Simulation summary

Crystal & Space group & System & Functional & Bulk elastic modulus [GPa] & measured \\
\hline
wurtzite BeO & P63mc & at 12 GPa & PET-OMAD-S (machine-learned potential) & 261 & BeO (P63mc) at ambient pressure: bulk modulus = 220 GPa \\